DFT results

Fe4CdB4Pb (Cmmm), at 8 GPa / GGA-PBE / longest distance from B to its first shell of neighbours: 1.773 Å / change in volume: -5.525 %
InB7N8 (Cmm2), at 2 GPa / rev-vdW-DF2 / longest distance from B to its first shell of neighbours: 1.539 Å / change in volume: -4.746 %
B1 Co1 Fe1 (Ima2), ε_biax = +3% in the (001) plane / GGA-PBEsol / longest distance from B to its first shell of neighbours: 2.174 Å / strain normal to the (001) plane: -2.345 %
B2 Os2 Th1 (Fddd), ε_biax = +1.5% in the (010) plane / r2SCAN meta-GGA / longest distance from B to its first shell of neighbours: 2.169 Å / strain normal to the (010) plane: -1.095 %
B3 Ir2 (C2/m), uniaxial strain ε = +1.5% along [001] / r2SCAN meta-GGA / longest distance from B to its first shell of neighbours: 2.249 Å / mean transverse strain: -0.595 %
Al1 B3 N4 (Imm2) / PBE+D3(BJ) / longest distance from B to its first shell of neighbours: 1.569 Å
Al1 B5 N6 (Amm2), under 2 GPa pressure / rev-vdW-DF2 / longest distance from B to its first shell of neighbours: 1.540 Å / change in volume: -4.753 %
B3Sb2As (Imm2), +0.75% biaxial strain in the (001) plane / GGA-PBEsol / longest distance from B to its first shell of neighbours: 2.277 Å / strain normal to the (001) plane: -0.460 %
Al1 As2 B4 N3 (Cm), under 2 GPa pressure / r2SCAN+D3(BJ) / longest distance from B to its first shell of neighbours: 1.514 Å / change in volume: -5.728 %
MoCo2B4 (Immm), -1% uniaxial strain along [001] / GGA-PBE / longest distance from B to its first shell of neighbours: 2.055 Å / mean transverse strain: 0.249 %
B8 Ca1 Mg1 (Pmn21), ε_biax = -1.5% in the (001) plane / GGA-PBE / longest distance from B to its first shell of neighbours: 1.872 Å / strain normal to the (001) plane: 0.792 %
V3B4 (Immm), +2% biaxial strain in the (010) plane / r2SCAN meta-GGA / longest distance from B to its first shell of neighbours: 1.786 Å / strain normal to the (010) plane: -1.063 %
B2 Co2 Fe1 Ni1 (Cm), ε_biax = +1% in the (010) plane / GGA-PBEsol / longest distance from B to its first shell of neighbours: 2.150 Å / strain normal to the (010) plane: -1.049 %
FeCoB2 (P21/m), +0.75% uniaxial strain along [010] / GGA-PBE / longest distance from B to its first shell of neighbours: 1.827 Å / mean transverse strain: -0.278 %
As4 B1 In3 (Pm), uniaxial strain ε = +1.5% along [010] / GGA-PBE / longest distance from B to its first shell of neighbours: 2.395 Å / mean transverse strain: -0.354 %
Al3 As4 B1 (Amm2) / GGA-PBEsol / longest distance from B to its first shell of neighbours: 2.266 Å
Al1 B5 N3 P3 (Cm), ε_biax = -2.4% in the (001) plane / PBE+D3(BJ) / longest distance from B to its first shell of neighbours: 1.877 Å / strain normal to the (001) plane: 1.200 %
B4 Co1 Fe3 (Pm), uniaxial strain ε = -3.6% along [010] / GGA-PBEsol / longest distance from B to its first shell of neighbours: 1.773 Å / mean transverse strain: 1.387 %
B8 Fe1 Mg3 (Cmmm), ε_biax = +0.5% in the (001) plane / GGA-PBE / longest distance from B to its first shell of neighbours: 1.802 Å / strain normal to the (001) plane: -0.110 %
CrB (Cmcm), +1% uniaxial strain along [010] / r2SCAN meta-GGA / longest distance from B to its first shell of neighbours: 1.771 Å / mean transverse strain: -0.220 %
β-iron monoboride, ε_biax = +1% in the (001) plane / GGA-PBE / longest distance from B to its first shell of neighbours: 1.800 Å / strain normal to the (001) plane: -0.734 %
As3 B4 Sb1 (Cm), ε_biax = -3% in the (001) plane / GGA-PBEsol / longest distance from B to its first shell of neighbours: 2.207 Å / strain normal to the (001) plane: 1.375 %
Al1 B7 P8 (Pmm2), under 1 GPa pressure / r2SCAN+D3(BJ) / longest distance from B to its first shell of neighbours: 1.913 Å / change in volume: -3.677 %
B2 Fe1 Ni1 (Imma), ε_biax = +3% in the (001) plane / GGA-PBEsol / longest distance from B to its first shell of neighbours: 2.183 Å / strain normal to the (001) plane: -2.042 %
Al1 B7 N8 (Cm), under 4 GPa pressure / r2SCAN+D3(BJ) / longest distance from B to its first shell of neighbours: 1.528 Å / change in volume: -10.57 %
Al3 B5 N8 (C2), ε_biax = +1.5% in the (100) plane / rev-vdW-DF2 / longest distance from B to its first shell of neighbours: 1.593 Å / strain normal to the (100) plane: -1.628 %
B2 Co1 Ni1 (Amm2) / GGA-PBEsol / longest distance from B to its first shell of neighbours: 2.130 Å
B2 N6 Sc3 Y1 (Cm), ε_biax = -1% in the (100) plane / GGA-PBEsol / longest distance from B to its first shell of neighbours: 1.355 Å / strain normal to the (100) plane: 0.684 %
B8 N7 P1 (Cm), uniaxial strain ε = -1.6% along [100] / GGA-PBE / longest distance from B to its first shell of neighbours: 1.815 Å / mean transverse strain: 0.175 %
B1 C2 N1 (P2221), uniaxial strain ε = +2% along [001] / GGA-PBEsol / longest distance from B to its first shell of neighbours: 1.589 Å / mean transverse strain: -0.254 %
CrB-type nickel monoboride / GGA-PBEsol / longest distance from B to its first shell of neighbours: 1.788 Å
B1 Ni1 Si2 Ti5 (Amm2) / GGA-PBEsol / longest distance from B to its first shell of neighbours: 2.469 Å